DFT results

We ran r²SCAN on Sc2IrGa3 (space group P63/mmc) and found that its formation energy is -0.83 eV atom⁻¹.
We ran r²SCAN on BBaF$_{2}$InO$_{3}$ (space group P6$_{3}$/m, no. 176) and found that its formation energy is -2.93 eV atom⁻¹.